Calculated properties

When a P substitutional on Ru in B2 ruthenium aluminide is calculated with r²SCAN (remark: not checked against measurements), the P_min, lowest principal value of the elastic dipole tensor Pij (P > 0 for expansion) is 2.4 eV, the middle principal value of the elastic dipole tensor Pij (positive = expands the crystal) is 2.4 eV and the largest eigenvalue of the defect force-dipole tensor (positive when the defect expands the lattice) is 3.0 eV.
When the vacancy–Ca complex (V_O–Ca_La) in rhombohedral LAO (R-3c) (charge +1, atom: O with 2 Al at 1.85 to 1.95 Å, 3 La at 2.63 to 2.82 Å and 1 Ca at 2.65 Å, 2.5 Å from the defect) is calculated with PBEsol ΔSCF on r2SCAN geometries (remark: such values missed their lab check), the ΔEB(O 1s) relative to the perfect crystal is 0.21 eV.
When the reaction ZrCpCl3* + Al(CH3)3* → Al(CH3)3Cl* + ZrCpCl2* on Al-terminated D023-ZrAl3(110) is calculated with rev-vdW-DF2 (remark: this method puts whole depositions too far uphill), the ΔE_rxn (species adsorbed separately) is 0.19 eV.
When antisite disorder in CoSi (P213) (long-range order parameter 0.75, where 1 is ordered and 0 random, begun with parallel moments) is calculated with PBEsol, the ρ is 6.59 g/cm³ and the volume dilatation referred to a perfect lattice of as many sites (uncertain by no less than 0.5 percentage points) is 4.0 %.